{"compound": "Hf4Ni7Ge6", "space_group": "Im-3m", "system": "+3% biaxial strain in the (001) plane", "method": "r2SCAN meta-GGA", "D(E) averaged from about 0.4 eV below to about 0.4 eV above EF [states/eV per atom]": 0.697, "E(ε) − E(0) [meV/atom]": 17.41, "direction-averaged in-plane stress σip (positive for tension) [GPa]": 6.507}
{"compound": "CdMnTe2", "space_group": "P4/mmm", "method": "DFT-LDA", "remark": "not the ground state", "enthalpy of formation [eV/atom]": -0.06}
{"compound": "HfGeO4 (hafnium germanate)", "space_group": "Pmn21", "system": "(001) in-plane biaxial strain of -0.8%", "method": "DFT (PBEsol)", "E(ε) − E(0) [meV/atom]": 0.872, "direction-averaged in-plane stress σip (positive for tension) [GPa]": -0.899}
{"compound": "wurtzite aluminum monophosphide", "method": "GLLB-SC", "calculated minimum direct band gap [eV]": 3.928, "experimental value": "AlP (zincblende, F-43m): smallest direct gap 3.62 eV (298 K)"}
{"compound": "cubic barium zirconium oxide", "system": "same cell size and shape as PbZrO3", "method": "HSE06@PBE", "calculated energy gap [eV]": 5.12, "experimental value": "unstrained BaZrO3 (cubic perovskite, Pm-3m): band gap 5.3 eV"}
{"compound": "NiRu4Si10", "space_group": "I4/m", "method": "MACE-MPA-0 (machine-learned potential)", "elastic constant C44 [GPa]": 63.92}
{"compound": "Nb (columbium)", "method": "GFN1-xTB (tight binding)", "polycrystalline P-wave velocity [km/s]": 4.262, "isotropic aggregate VS [km/s]": 2.107, "ΘD (elastic) [K]": 263.5, "experimental value": "longitudinal speed of sound 5068 m/s (293 K), transverse speed of sound 2.1 km/s (polycrystal, 293 K), Debye temperature 277 K (calorimetric, low-temperature specific heat)"}
{"compound": "monoclinic indium digermanate", "system": "+1.8% [100]/[010] shear strain", "method": "DFT (PBE)", "hole conductivity effective mass (directional harmonic mean) [m₀]": 1.309}